Calculated properties

The recoil ejection of Mo from the surface of one-layer MoS2 with 1.4 S atoms per nm² replaced by F (Mo given momentum along the outward surface normal, 5 Mo-S and 1 Mo-F bonds to the rest of the surface, Δz = 1.58 Å below the highest atom, 1.40 nm² cell, 0 K) was studied in r2SCAN (remark: on a coarse k-mesh that may miss the band edges), where its calculated slab band gap before the recoil equals 0.64 eV.